First-principles data

Task: estimate the PBE+D3(BJ) result for TaNbS4 in P-6m2.
Answer: unit cell dimension a 3.299 Å and lattice parameter c 11.62 Å

Task: estimate the DFT (PBE) result for Ni at the Zn position (site 1 of 3) in CdZn5O6 in Pmm2 (1 in 10).
Answer: unit cell dimension a 3.314 Å, unit-cell edge length b 10.16 Å, lattice parameter c 4.637 Å, average distance from the impurity site to the 4 nearest atoms 1.985 Å and change in average atomic volume -0.506 %

Task: estimate the DFT (PBE) result for Pb at the Cu position in CaCuP in P6_3/mmc (1 in 8).
Answer: unit cell dimension a 4.083 Å, lattice parameter c 8.256 Å, average distance from the impurity site to the 3 nearest atoms 2.672 Å and change in average atomic volume 5.793 %

Task: estimate the DFT (PBEsol) result for a sheet of TaWS4.
Answer: unit cell dimension a 3.233 Å, unit-cell edge length b 5.610 Å, average nearest-neighbor distance 2.415 Å, geometric thickness (center to center of the outermost atoms) 3.123 Å and average nearest-neighbor distance around W (CN = 6) 2.412 Å

Q: What does DFT (PBEsol) give for Mn at the Cr position in Mo3CrN4 in P-6m2 (1 in 4)?
A: The unit cell dimension a is 2.796 Å, the lattice parameter c is 11.06 Å, the average distance from the impurity site to the 6 nearest atoms is 2.058 Å and the change in average atomic volume is 0.331 %.

Q: What does DFT (PBEsol) give for Ge at the Si position in orthorhombic platinum silicide (12.5% Ge)?
A: The unit cell dimension a is 5.601 Å, the unit-cell edge length b is 3.622 Å, the lattice parameter c is 5.935 Å, the average distance from the impurity site to the 8 nearest atoms is 2.650 Å and the change in average atomic volume is 1.086 %.

Task: estimate the DFT (PBE) result for palladium diselenide in Pa-3.
Answer: unit cell dimension a 6.268 Å, crystallographic density D_x 7.131 g cm⁻³, average nearest-neighbor distance 2.501 Å and shortest interatomic contact 2.438 Å
In experiments on PdSe2 (distorted pyrite-type orthorhombic, Pbca), the density is 6.77 g/cm³.

Q: What does DFT (PBE) give for Ge at the P position (next to 4 In) in InGaPAs in C222 (under -2.4% of biaxial strain in the (110) plane (on the ordered crystal's own axes), 25% Ge)?
A: The unit cell dimension a is 5.696 Å, the unit-cell edge length b is 6.027 Å, the lattice parameter c is 11.46 Å, the average distance from the impurity site to the 4 nearest atoms is 2.591 Å and the change in average atomic volume is 0.992 %.